Formula  System  Method  Remark  Reverse E_a relative to isolated adsorbed products [eV]  Transition-state energy relative to the gas-phase reactant [eV]
dissociation of adsorbed SiH4 into adsorbed SiH3 and H on O-precovered Ru(0001) (7.9 O atoms per nm²)  supercell area of 1.02 nm²  r2SCAN+rVV10//rev-vdW-DF2  the same calculation in rev-vdW-DF2 missed its lab check on clean surfaces' barriers; the top lies below the separated reactants or products  -0.01  -2.26